formula & space group & method & net magnetization [μB/atom] \\
\hline
Li₂GeTe₃ & No. 44 & HSE06 & 0.00 \\